{"formula": "α-cristobalite SiO2(101) at a hydroxyl coverage of 4.9 nm⁻² (one OH per silanol Si)", "case": "reaction Mg-O-H* + SiCl4 → Mg-O-SiCl3* + HCl (next cycle's ligand exchange; following O-H* + MgCp2 → O-Mg(C5H5)* + CpH and then O-Mg(C5H5)* + H2O → O-Mg(OH)* + CpH; the grafted Mg is bonded to two O and one OH of the surface), 1.63 nm² cell", "xc": "transition-state theory on RPBE//r2SCAN+rVV10", "remark": "r2SCAN+rVV10 missed its lab check on barriers; a higher saddle may lie on the way; the starting surface has a lower form", "base-10 logarithm of the rate constant (in s⁻¹) for surmounting the barrier from an intermediate at 100 °C": 11.4, "base-10 logarithm of the rate constant (in s⁻¹) for surmounting the barrier from an intermediate at 200 °C": 11.5, "base-10 logarithm of the rate constant (in s⁻¹) for surmounting the barrier from an intermediate at 300 °C": 11.6, "base-10 logarithm of the rate constant (in s⁻¹) for surmounting the barrier from an intermediate at 400 °C": 11.7}
{"formula": "(10-10) face of beta-Si3N4 carrying 4.5 NH2 and 4.5 NH groups per square nanometer", "case": "etch step (*N)3Si(NH2) + HF(g) + H2O(g) → (*N)3SiF + H2O(g) + NH3(g) (HF replacing NH2, with H2O as the proton's relay), 1.32 nm² cell", "xc": "transition-state theory on HSE06-D3(BJ)//r2SCAN+rVV10 with a ωB97M-V cluster correction", "remark": "r2SCAN+rVV10 missed its lab check on barriers; a proton is already shared or passed in the adsorbed state", "log10 of the elementary-step rate constant in s⁻¹ from the adsorbed state at T = 25 °C": -0.1, "log10 of the elementary-step rate constant in s⁻¹ from the adsorbed state at T = 250 °C": 6.0, "log10 of the elementary-step rate constant in s⁻¹ from the adsorbed state at T = 600 °C": 9.3}
{"formula": "Si(111), with one Br on each top Si atom", "case": "etch step (*Si)3SiBr + H2O(g) → (*Si)2SiBr(OH) + *SiH (H2O breaking the Si-Si back bond), 1.15 nm² cell", "xc": "transition-state theory on HSE06-D3(BJ)//r2SCAN+rVV10 with a CCSD(T) cluster correction", "remark": "r2SCAN+rVV10 missed its lab check on barriers; a higher saddle may lie on the way", "log10 of the elementary-step rate constant in s⁻¹ from the adsorbed state at T = 25 °C": -40.1}
{"formula": "H-terminated Si0.5Ge0.5(100)-(2×1) with one H per dimer atom", "case": "etch step (*Ge)(*Si)(*SiH)GeF + HF(g) + H2O(g) → (*Si)(*SiH)GeF2 + *GeH + H2O(g) (HF breaking the Ge-Ge back bond, with H2O as the proton's relay), at the Ge that starts bonded to F at 1.77, Si at 2.40, Si at 2.47 and Ge at 2.44 Å, whose 2.44 Å bond breaks, 1.22 nm² cell", "xc": "transition-state theory on HSE06-D3(BJ)//r2SCAN+rVV10", "remark": "r2SCAN+rVV10 missed its lab check on barriers; one random arrangement of the alloy", "log10 of the elementary-step rate constant in s⁻¹ from the adsorbed state at T = 25 °C": -17.7, "log10 of the elementary-step rate constant in s⁻¹ from the adsorbed state at T = 250 °C": -5.3, "log10 of the elementary-step rate constant in s⁻¹ from the adsorbed state at T = 600 °C": 1.4}
{"formula": "clean germanium (001) surface with a 2×1 reconstruction", "case": "reaction Si4H10(g) → Si2H5* + Si2H5* (dissociative adsorption; the two halves go to facing atoms of two dimer rows) at whichever two nearby dimer atoms give the lowest path (bare Ge and bare Ge), 2.56 nm² cell", "xc": "transition-state theory on rev-vdW-DF2//r2SCAN+rVV10", "remark": "r2SCAN+rVV10 missed its lab check on barriers; a lower path may exist", "log10 k_ads→TS (k in s⁻¹) at 300 °C": 4.9, "log10 k_ads→TS (k in s⁻¹) at 400 °C": 6.1, "log10 k_ads→TS (k in s⁻¹) at 500 °C": 7.0}
{"formula": "(0001)-oriented α-Al2O3 with a hydroxylated surface, 15.3 bridge-bonded OH per nm²", "case": "reaction (O)2AlEt* + H2O → (O)2Al(OH)* + C2H6 (co-reactant's ligand exchange; following O-H* + AlEt3 → O-AlEt2* + C2H6 and then O-H* + O-AlEt2* → (O)2AlEt* + C2H6; the grafted Al is bonded to two O and one OH of the surface), 1.37 nm² cell", "xc": "transition-state theory on ωB97M-V//r2SCAN+rVV10", "remark": "r2SCAN+rVV10 missed its lab check on barriers", "log10 k_ads→TS (k in s⁻¹) at 300 °C": 3.2, "log10 k_ads→TS (k in s⁻¹) at 400 °C": 4.7}
{"formula": "clean zincblende ZnS(110)", "case": "etch step *SH + *SH → *S + H2S(g) (H2S forming from SH and a neighbouring SH; once the site has reacted with 2 HBr), 1.22 nm² cell", "xc": "transition-state theory on ωB97M-V//r2SCAN+rVV10", "remark": "not checked against measurements; the initial surface may have a lower form", "log10 of the rate coefficient for barrier crossing in s⁻¹ at 25 °C": -5.5, "log10 of the rate coefficient for barrier crossing in s⁻¹ at 250 °C": 2.6, "log10 of the rate coefficient for barrier crossing in s⁻¹ at 600 °C": 6.8}
{"formula": "OH-terminated amorphous HfO2 (6.7 OH nm⁻²)", "case": "reaction O-AlMeCl* + H2O → O-AlCl(OH)* + CH4 (co-reactant's ligand exchange; following O-H* + AlMe2Cl → O-AlMeCl* + CH4; the grafted Al is bonded to one O and one OH of the surface), 1.19 nm² cell", "xc": "transition-state theory on HSE06-D3(BJ)//r2SCAN+rVV10", "remark": "r2SCAN+rVV10 missed its lab check on barriers; one patch of a glass that a learned potential made; the barrier may be largely the molecule's release from another site", "log10 surface reaction rate constant (s⁻¹, from the adsorbed state, 300 °C)": 3.3, "log10 surface reaction rate constant (s⁻¹, from the adsorbed state, 400 °C)": 4.6}